Simulation summary

r2SCAN on HSE06 geometries run on wurtzite AlN (P63mc), vanadium (V, which isn't a vacancy) on Al's site, charge -1, spin 3/2, about C1 symmetry, nucleus: Al with 4 N at 1.84 to 1.91 Å, 3.14 Å from the atom with the most spin finished: aluminum-27 nuclear quadrupole coupling eQV_zz/h = -4.59 MHz, net spin within the atom's Voronoi cell = 0.012 electrons